DFT results

With r2SCAN+rVV10, averaged at 300 K, we obtain for InTlS₂-III an average hole effective mass of 0.42 m_e.
Calculations on LuRa₂SbO₆ [Fm3̄m] with a calculation of effective masses (r2SCAN on HSE06's structure, without spin-orbit coupling) yield an average hole effective mass of 2.90 m_e, a m*_DOS,e of 0.33 m_e, an electron effective mass in the lightest direction of 0.34 m_e, an effective electron mass mn* in the direction of largest mass of 0.34 m_e, a CB to CB+1 separation ΔE at the CBM k-point of 1.80 eV and a valence-band DOS effective mass of 12.85 m_e.
With a calculation of effective masses (r2SCAN on HSE06+D3's structure, without spin-orbit coupling), we obtain for SrNaSb [Pnma] an average hole effective mass of 0.56 m_e, a m*_DOS,e of 0.92 m_e, an electron effective mass in the lightest direction of 0.27 m_e, an effective electron mass mn* in the direction of largest mass of 1.07 m_e, a CB to CB+1 separation ΔE at the CBM k-point of 0.59 eV and a valence-band DOS effective mass of 0.66 m_e.
With r2SCAN, averaged at 300 K, we obtain for NbCu₂AgSe₄ [P4̄2m] an average hole effective mass of 0.82 m_e.
Calculations on TlCuSi₂P₄ [I4̄] with a calculation of effective masses (r2SCAN on HSE06's structure, without spin-orbit coupling) yield an average hole effective mass of 0.59 m_e, a m*_DOS,e of 0.41 m_e, an electron effective mass in the lightest direction of 0.29 m_e, an effective electron mass mn* in the direction of largest mass of 0.92 m_e, a CB to CB+1 separation ΔE at the CBM k-point of 0.80 eV and a valence-band DOS effective mass of 0.73 m_e.
Calculations on HgZnGeSe4 [I-4] with r2SCAN+rVV10, averaged at 300 K yield an average hole effective mass of 0.61 m_e.
With r2SCAN+rVV10, averaged at 300 K, we obtain for ordered AgI₀.₅Cl₀.₅ [P3m1] an average hole effective mass of 1.11 m_e.
With r2SCAN, averaged at 300 K, we obtain for perovskite MnSmO₃ an average hole effective mass of 1.83 m_e.
Calculations on monoclinic ScOF [P2₁/c] with r2SCAN, averaged at 300 K yield an average hole effective mass of 1.80 m_e.
Calculations on CdBi₂S₄ [C2/m] with r2SCAN+D4, averaged at 300 K yield an average hole effective mass of 1.04 m_e.
With r2SCAN+D4, averaged at 300 K, we obtain for ScHS [P-6m2] an average hole effective mass of 0.16 m_e.
Calculations on Te2BrCl [C2/m] with a calculation of effective masses (r2SCAN on HSE06+D3's structure, without spin-orbit coupling) yield an average hole effective mass of 1.60 m_e, a m*_DOS,e of 0.75 m_e, an electron effective mass in the lightest direction of 0.17 m_e, an effective electron mass mn* in the direction of largest mass of 7.47 m_e, a CB to CB+1 separation ΔE at the CBM k-point of 0.45 eV and a valence-band DOS effective mass of 1.91 m_e.
With r2SCAN+rVV10, averaged at 300 K, we obtain for BaNaSb [Pnma] an average hole effective mass of 0.74 m_e.
Calculations on TlKSe [P4/nmm] with a calculation of effective masses (r2SCAN on HSE06's structure, without spin-orbit coupling) yield an average hole effective mass of 0.83 m_e, a m*_DOS,e of 1.04 m_e, an electron effective mass in the lightest direction of 0.41 m_e, an effective electron mass mn* in the direction of largest mass of 0.42 m_e, a CB to CB+1 separation ΔE at the CBM k-point of 0.17 eV and a valence-band DOS effective mass of 2.06 m_e.
Calculations on HgAgPS₄ [Pc] with r2SCAN, averaged at 300 K yield an average hole effective mass of 1.01 m_e.
With r2SCAN+rVV10, averaged at 300 K, we obtain for SrLiN [P4₂/mmc] an average hole effective mass of 1.61 m_e.
With r2SCAN+rVV10, averaged at 300 K, we obtain for Mn4Se3S [Pmm2] an average hole effective mass of 0.42 m_e.
Calculations on AgNO₃·H₂O [P1] with r2SCAN+D4, averaged at 300 K yield an average hole effective mass of 2.08 m_e.
Calculations on Sn₂CsBr₅ [I4/mcm] with r2SCAN+rVV10, averaged at 300 K yield an average hole effective mass of 2.82 m_e.
With r2SCAN, averaged at 300 K, we obtain for TlCdF3 [Pm-3m] an average hole effective mass of 1.07 m_e.
With r2SCAN, averaged at 300 K, we obtain for LiCaAs [Pnma] an average hole effective mass of 0.42 m_e.
With r2SCAN, averaged at 300 K, we obtain for In2Te2S [Imm2] an average hole effective mass of 0.897 m_e.
Calculations on CuK₄Cl₃ [Pm3̄m] with r2SCAN+rVV10, averaged at 300 K yield an average hole effective mass of 3.06 m_e.
Calculations on MgCd2TeO6 [P21/c] with r2SCAN+rVV10, averaged at 300 K yield an average hole effective mass of 2.78 m_e.
With r2SCAN+rVV10, averaged at 300 K, we obtain for Li8CuN3 [P6/mmm] an average hole effective mass of 1.17 m_e.
With r2SCAN+rVV10, averaged at 300 K, we obtain for Si₃AsP₂Cl₃ [P31m] an average hole effective mass of 0.85 m_e.
With r2SCAN, averaged at 300 K, we obtain for ZnSrO₂ [Pnma] an average hole effective mass of 2.20 m_e.
Calculations on SbAsOS₂ [P2₁/c] with r2SCAN, averaged at 300 K yield an average hole effective mass of 1.10 m_e.
With a calculation of effective masses (r2SCAN on HSE06's structure, without spin-orbit coupling), we obtain for SrLiSb [Pnma] an average hole effective mass of 0.36 m_e, a m*_DOS,e of 0.63 m_e, an electron effective mass in the lightest direction of 0.21 m_e, an effective electron mass mn* in the direction of largest mass of 1.25 m_e, a CB to CB+1 separation ΔE at the CBM k-point of 0.56 eV and a valence-band DOS effective mass of 0.44 m_e.
Calculations on TeSe2 [C2] with r2SCAN, averaged at 300 K yield an average hole effective mass of 0.39 m_e.
With r2SCAN+rVV10, averaged at 300 K, we obtain for MgTe [P6₃/mmc] an average hole effective mass of 0.36 m_e.
Calculations on Ta₂MgK₂O₇ [R3̄m] with a calculation of effective masses (r2SCAN on HSE06's structure, without spin-orbit coupling) yield an average hole effective mass of 3.25 m_e, a m*_DOS,e of 0.64 m_e, an electron effective mass in the lightest direction of 0.62 m_e, an effective electron mass mn* in the direction of largest mass of 0.67 m_e, a CB to CB+1 separation ΔE at the CBM k-point of 1.52 eV and a valence-band DOS effective mass of 4.89 m_e.